Calculated properties

| crystal | space group | system | observed | method | result |
|---|---|---|---|---|---|
| Au6GeBi2 | P-3, #147 | Mn-for-Bi substitution (MnBi), 1 in 6 | - | DFT-PBEsol | a-axis lattice constant 5.771 angstrom; c 6.250 angstrom; average bond length at the dopant site (18 nearest neighbors) 3.496 angstrom; relative change in volume per atom -0.754 % |
| ordered GaAs0.375Sb0.625 | Amm2, #38 | - | - | DFT (r2SCAN) | a-axis lattice constant 4.221 angstrom; unit cell dimension b 8.443 angstrom; c 23.76 angstrom |
| Co5Ni4 | I4/mmm, #139 | - | - | DFT-PBEsol | a-axis lattice constant 7.340 angstrom; c 3.467 angstrom |
| RhCo3 | P6_3/mmc, #194 | - | - | DFT-PBEsol | a-axis lattice constant 5.079 angstrom; c 4.059 angstrom; volumetric mass density 10.24 g/cm³; average nearest-neighbour interatomic distance 2.475 angstrom; shortest nearest-neighbor distance 2.455 angstrom |
| YSc2Zn | P4/mmm, #123 | Ni-for-Zn substitution (NiZn), 1 in 8 | - | DFT (r2SCAN) | a-axis lattice constant 3.332 angstrom; c 8.509 angstrom; average bond length at the dopant site (8 nearest neighbors) 2.795 angstrom; relative change in volume per atom -0.851 % |
| CaGeO3 perovskite | Pnma, #62 | H-for-O substitution (HO) (5-fold site), 8.33% H | - | DFT (r2SCAN) | a-axis lattice constant 5.318 angstrom; unit cell dimension b 7.570 angstrom; c 5.283 angstrom; average bond length at the dopant site (2 nearest neighbors) 1.900 angstrom; relative change in volume per atom 2.675 % |
| pyrite-type PdN2 | Pa-3, #205 | H-for-N substitution (HN), 1 in 32 | - | DFT (r2SCAN) | a-axis lattice constant 5.001 angstrom; average nearest-neighbor distance at the doped site 1.036 angstrom |
| HgZnSSe | Cm | Cl substituting for S (next to 1 Hg and 3 Zn), 1 in 9 | - | DFT (r2SCAN) | a-axis lattice constant 7.073 angstrom; unit cell dimension b 4.116 angstrom; c 20.72 angstrom; average bond length at the dopant site (4 nearest neighbors) 2.941 angstrom; relative change in volume per atom 2.943 % |
| MgLaPd2Ga | I-4m2, #119 | Ge-for-Ga substitution (GeGa), 1 in 5 | - | DFT (r2SCAN) | a-axis lattice constant 4.171 angstrom; c 11.76 angstrom; average bond length at the dopant site (8 nearest neighbors) 2.777 angstrom; relative change in volume per atom 0.006 % |
| Y8ZnP3Te4 | R-3m, #166 | As-for-P substitution (AsP), 1 in 6 | - | DFT (r2SCAN) | a-axis lattice constant 8.341 angstrom; c 21.09 angstrom; average bond length at the dopant site (6 nearest neighbors) 2.881 angstrom; relative change in volume per atom 0.527 % |
| Sr2NiSi3 | Pmm2, #25 | - | - | DFT (r2SCAN) | a-axis lattice constant 3.949 angstrom; unit cell dimension b 4.719 angstrom; c 7.136 angstrom |
| WO3 | P6322 | - | WO3 (P21/c): density 7.27 g/cm³ | DFT (r2SCAN) | a-axis lattice constant 4.926 angstrom; c 4.527 angstrom; volumetric mass density 8.093 g/cm³; average nearest-neighbour interatomic distance 1.914 angstrom; mean nearest-neighbour (NN) distance of tungsten for a coordination number of 6 1.914 angstrom |